Calculated properties

Formula & Symmetry & Functional & Result & measured \\
\hline
Fe2P-type hafnium oxide & - & DFT-PBE & density 11.64 g/cm³; energy above competing phases 176 meV/atom; cohesive energy 7.51 eV/atom & HfO2 (phase not stated): cohesive energy = 7.98 eV per atom (atomization enthalpy at 298 K, from measured heats, thermochemical cycle); HfO2 (tetragonal, P42/nmc): density = 10010 kg/m³, or 10.01 g/cm³ \\
Tl4MgI6 & Im-3m & DFT-HSE06 & calculated band gap 3.00 eV & - \\
RbNiFeF6 & Imma, no. 74 & DFT-r2SCAN & splitting of the conduction edge between the spins 2.23 eV & - \\
SrCdGe & P63/mmc, no. 194 & DFT-r2SCAN & magnetic moment 0.00 μB per atom & - \\
tantalum dioxyfluoride (TaO2F) & Pmma, no. 51 & DFT-r2SCAN & formation energy -3.26 eV per atom & - \\
AcIn3 & P63/mmc, no. 194 & DFT-r2SCAN & magnetic moment 0.00 μB per atom & - \\
NaNiGe & P213, no. 198 & DFT-r2SCAN & formation energy -0.03 eV per atom & - \\
B2CO & I-4m2, no. 119 & DFT-r2SCAN & density 2.49 g/cm³; energy above competing phases 220 meV/atom; cohesive energy 6.61 eV/atom & - \\
RaLaCoMnO6 & P-1, no. 2 & r2SCAN+U & density 7.60 g/cm³; energy above competing phases 37 meV/atom & - \\
IrBe3 & I4/mmm, no. 139 & DFT-PBEsol & calculated band gap 0.00 eV & - \\
MnRuAl & P3m1 & DFT-r2SCAN & magnetic moment 0.06 μB per atom & - \\
MgSiAsP & I212121, no. 24 & r2SCAN+rVV10 & formation energy -0.46 eV per atom & - \\
Cs4RaU3O12 & Fmm2, no. 42 & DFT-r2SCAN & magnetic moment 0.00 μB per atom & - \\
NiHfS2 & Pnma, no. 62 & DFT-HSE06 & bulk modulus in HSE06 104 GPa; shear modulus in HSE06 59 GPa; Young's modulus in HSE06 148 GPa & - \\
Mn4As2Se & Cmcm & DFT-r2SCAN & volume 22.4 Å³ per atom & - \\
Ta3As2Te2 & R-3m, no. 166 & DFT-r2SCAN & magnetic moment 0.00 μB per atom & - \\